Simulation summary

At the DFT-PBEsol level, NbFeCaSrO6 [F-43m] shows a lattice parameter a of 7.688 Å, a theoretical density of 5.445 g/cm3 and a mean NN distance of 2.056 Å.
At the DFT-PBE level, Ni3SiC [Cmcm] shows a lattice parameter a of 2.739 Å, a b-axis length of 9.875 Å and a unit-cell edge length c of 7.521 Å.
At the DFT-PBEsol level, Cu2NiCo2Ru3 [C222] shows a lattice parameter a of 5.082 Å, a b-axis length of 7.282 Å, a unit-cell edge length c of 5.083 Å, a theoretical density of 10.71 g/cm3 and a mean NN distance of 2.521 Å.
At the rev-vdW-DF2 level, TaWSe2Te2 [P-6m2] (-3% uniaxial strain along [1-100]) shows a lattice parameter a of 3.415 Å, a unit-cell edge length c of 13.56 Å, a theoretical density of 9.262 g/cm3, a mean NN distance of 2.652 Å, a shortest Se nearest-neighbour distance of 2.590 Å and a d_max from Se to its first coordination shell of 2.615 Å.